Calculated properties

BaU₂O₇ (space group I4₁/amd, no. 141) by r²SCAN => single-crystal elastic constant C11 189 GPa, single-crystal elastic constant C12 68.3 GPa, single-crystal elastic constant C13 49.4 GPa, single-crystal elastic constant C33 81.5 GPa, single-crystal elastic constant C44 36.3 GPa, single-crystal elastic constant C66 46.6 GPa
BaNb10SiO19 (space group P63) by HSE06 => calculated VBM–CBM gap 1.2 eV
Zr₃Zn₃N (space group Fd-3m, no. 227) by r²SCAN => rigidity modulus 86.3 GPa, E-modulus 215 GPa, Poisson's ratio ν 0.24, ρ 7.29 g/cm³, bulk modulus −V(∂P/∂V) 139 GPa, universal anisotropy factor A_U 0.01
Y₂FeAu (space group P4/mmm, no. 123) by r²SCAN => unscreened Drude ħω_p 3.41 eV, smallest principal Drude plasma energy ħω_p 2.31 eV, first (lowest) plasmon energy 12.11 eV, plasmonic quality factor −ε_1/ε_2 at 633 nm 0.36, total solar absorptance of an opaque surface 42 %, luminous transmittance of a 10 nm thick film 42 %